- ScGe3 in Cmcm: PBEsol atomic volume 17.9 A^3/atom
- La4Os in I4_1/amd: LDA bulk modulus B_0 37 GPa
- MnRh2Ga2Al2 in R-3m, (01-15) surface: RPBE RPBE adsorption energy of H -0.16 eV
- RhPd3SnTe in Pmn2_1, (010) surface: RPBE RPBE adsorption energy of H -0.04 eV
- orthorhombic CuTe: r2SCAN+rVV10 bulk modulus B_0 29 GPa
- Ca2AuSi3 in P6/mmm: r2SCAN crystal density 4.71 g/cm³, ΔE vs. competing phases 10 meV per atom, cohesive energy (E_coh) 4.28 eV atom⁻¹, DOS at E_F 0.22 per eV per atom
- Ho5Os4Ge10 in P4/mbm: r2SCAN shear modulus G 52 GPa, modulus of elasticity in tension 139 GPa
- Nb3Au in P4/nmm, (001) surface: r2SCAN r2SCAN molecular adsorption energy of H2O -0.31 eV
- RbNa2Tl2In2I7 in I4/mmm: r2SCAN atomic volume 42.0 A^3/atom
- lautite (CuAsS): HSE06 magnetic moment 0.00 Bohr magnetons per atom
- CsNaLa2Th5Sb8 in P3m1: r2SCAN+rVV10 atomic volume 34.7 A^3/atom
- MnB13C in Ima2: r2SCAN ΔE_f -0.04 eV atom⁻¹
- K5Ir8B8 in I4/mmm, (001) surface: r2SCAN+rVV10 specific surface energy 0.22 J m-2
- KSr2Nb3Ru8Sn5 in P4/mmm: r2SCAN area-averaged γ of the equilibrium crystal shape (ECS) 0.44 J m-2, Wulff area ratio A_{hkl}/A_total for the dominant form 78 %, flatness of the Wulff polyhedron 6.75, elongation of the Wulff shape 1, equilibrium morphology sphericity 0.53, formation energy of a 5-nanometer particle -0.239 eV atom⁻¹
- Y23AgAl8O48 in P1: r2SCAN ΔE_f -3.61 eV atom⁻¹
- Ba3BiAs3 in P2_13: r2SCAN+rVV10 atomic volume 34.3 A^3/atom
- Fe2Ga in P6222: r2SCAN bulk modulus B_0 157 GPa
- KBa2As in Cmcm: r2SCAN+rVV10 magnetic moment 0.00 Bohr magnetons per atom
- Ru3Nb5O16 in P-42_1m, (110) surface: r2SCAN specific surface energy 1.18 J m-2
- Hf5Sn3 in P6_3/mcm: r2SCAN computed band gap 0.00 eV
- Ni16Pt16Ge6Si24BAs in P1, (001) surface, slab: large: r2SCAN r2SCAN-calculated adsorption energy E_ads for H2O -0.38 eV, r2SCAN-calculated adsorption energy E_ads for NH3 -1.10 eV, adsorption energy of H2O relative to that of NH3 at the r²SCAN level 0.71 eV
- KHf2GeTe2 in P-3m1: r2SCAN+rVV10 atomic volume 26.4 A^3/atom
- Cs2(NH2)I in Pnna: HSE06 computed band gap 3.41 eV
- CsMgH3 in Pmmn: HSE06 computed band gap 4.00 eV
- Rb3Zr2I7 in P-1: r2SCAN+rVV10 ΔE_f -1.35 eV atom⁻¹
- Cr4Si2O9F2 in P321: r2SCAN+U+rVV10 maximum local magnetic moment 2.40 Bohr magnetons, saturation magnetic polarisation J_s 0.00 T, min(E_non-FM) − E_FM -101 meV per magnetic atom
- Zr2Fe3Ni in Pmma: r2SCAN (remark: the magnetic order is undecided) magnetic moment 0.96 Bohr magnetons per atom
- AgAlTeSe in I212121: r2SCAN+rVV10 bulk modulus B_0 53 GPa
- CaMgGaSiAs in P3m1: r2SCAN magnetic moment 0.00 Bohr magnetons per atom
- CaHfO3 in Im-3: r2SCAN shear modulus G 96 GPa, modulus of elasticity in tension 244 GPa
- Cs3BiSe3 in P213, (100) surface: r2SCAN+rVV10 valence band maximum below the vacuum level 3.97 eV
- C40 NbSi2: r2SCAN mean E_vac for a set of vacancies 2.46 eV